{"compound": "interstitial H in amorphous In-Ga-Zn-O with an In:Ga:Zn atomic ratio of 1:1:4", "method": "r²SCAN + transition-state theory", "remark": "a learned potential made the glass; the activation energy is too high, to judge by measurements", "standard deviation over samples of the activation energy of the defect's diffusivity (charge +1, 100 to 400 °C) [eV]": 0.12}
{"compound": "interstitial H in amorphous In-W-Zn-O with an In:W:Zn atomic ratio of 3:1:2", "method": "DD-PBE0 + transition-state theory with r²SCAN prefactors", "remark": "a learned potential made the glass; the activation energy is too high, to judge by measurements on In-Ga-Zn oxides", "standard deviation over samples of the activation energy of the defect's diffusivity (charge +1, 100 to 400 °C) [eV]": 0.18}